Compound & Symmetry & Case & Method & Calculated smallest direct gap [eV] \\
\hline
monoclinic ordered Si$_{0.5}$Ge$_{0.5}$ & Cm, no. 8 & uniaxial strain ε = +1.5% along [100] & GFN1-xTB (tight binding) & 0.347 \\
Ca2AsCl & P3m1 & +3% biaxial strain in the (0001) plane, other dimensions held & GW (G0W0 from PBE) & 2.668 \\
tetragonal Ga1 N8 Sc5 Y2 & P4/mmm, no. 123 & - & HSE06+D3(BJ)-ATM & 1.133 \\
trigonal Li1 O2 Sb1 & P3m1, no. 156 & at a pressure of 4 GPa & WC & 1.148 \\